Within HSE, the Σ9 (114)[1-10] symmetric tilt grain boundary in rock-salt MgO (remark: not checked against measurements) is found to have a γ_GB of 2.268 J m⁻².
Within DFT-LDA, O-deficient, Ca-doped monoclinic ZrO₂ (P21/c), 3.12% of cation sites holding Ca and 1.56% of O sites empty for charge neutrality (on a (001) polar-phase template at +2% epitaxial strain, in its own energetically favored orientation, one Zr₃₁CaO₆₃ quasirandom configuration) (remark: not checked against measurements) is found to have a shortest cell edge in the pseudocubic setting of 5.120 Å, a pseudocubic lattice parameter b_pc, with a_pc ≤ b_pc ≤ c_pc of 5.120 Å and a max(a_pc, b_pc, c_pc) of 5.318 Å.